compound  space group  system  theory  remark  result
InRuLa3  P63/mmc, #194  -  r2SCAN+rVV10  -  formation energy -0.5 eV atom⁻¹
InAuSb  P3m1, #156  -  r2SCAN  -  unit cell dimension a 4.097 Å; c 5.098 Å; calculated density 9.716 g/cc; ⟨dNN⟩ 2.796 Å; shortest interatomic distance 2.785 Å
LaAgInGa  F-43m  (110) surface, 5.0 Å film  HSE12+SOC  doubtful: the gap is so narrow that the bands may be crossed or inverted  calculated bandgap 0.1 eV
Ni5CuTe8  I-4m2, #119  neutral nickel vacancy (VNi) (4-fold site), 28-atom cell  PBEsol+DMFT  -  largest lasting magnetic moment of any d shell in the paramagnetic regime 0.111 μ_B; instantaneous d-shell moment (maximum over sites) 1.018 μ_B
In6P4SbAs  C222  -  r2SCAN+rVV10  -  directionally averaged hole effective mass (harmonic mean) 0.096 m0
Pd3CoSi4  Pm, #6  bismuth substituting for silicon (BiSi) (site 4 of 4), 1 in 16  r2SCAN  -  density of states within about 0.4 eV of the Fermi energy 0.276 states/eV per atom
Cd3Se2Te  P31m, #157  -  PBEsol+D3  -  calculated widest band gap in the vicinity of the Fermi level 0.331 eV; calculated highest occupied to lowest unoccupied eigenvalue gap 0.331 eV
CrCo5Al4  P4/mmm  -  LDA  -  magnetic moment per atom 0.0 μ_B/atom
AuKRbP  Amm2, #38  neutral interstitial potassium (K(i)), 32-atom cell, from the pure elements  MACE-MPA-0 (machine-learned potential)  doubtful: it relaxed to a cell whose proportions differ from the given one's by over 8%  defect formation energy 1.0 eV
WNb5C3  P3m1, #156  -  PBEsol  -  density of states within about 0.4 eV of the Fermi energy 0.449 states/eV per atom
ordered Ga0.375Al0.625P0.5As0.5  R3m, #160  -  r2SCAN  -  unit cell dimension a 3.940 Å; c 77.19 Å
Ga3InAl2As2Sb4  C2, #5  -  HSE06  doubtful: the cell and its end members may not have kept one structure  mixing energy relative to In3Ga3As2Sb4 and Al3Ga3As2Sb4 in the C222 structure 7.031 meV atom⁻¹
(100) PdVNb6 surface  I4/mmm, #139  9.1 Å film  SG4  -  density of states within about 0.2 eV of the Fermi energy 1.114 states/eV per atom
ordered ZnSe0.5Te0.5  Pmm2, #25  neutral tellurium-on-zinc antisite defect (TeZn) (next to 4 Te), 24-atom cell, from the pure elements  MACE-MPA-0 (machine-learned potential)  -  defect formation energy 2.7 eV
Pt2Ti2Mg  P4/mbm, #127  -  HSE12s  -  density of states within about 0.2 eV of the Fermi energy 0.407 states/eV per atom
Ga3Sr2  Cmcm, #63  neutral gallium vacancy (VGa) (site 2 of 3), 50-atom cell  PBEsol  -  density of states within about 0.4 eV of the Fermi energy 0.617 states/eV per atom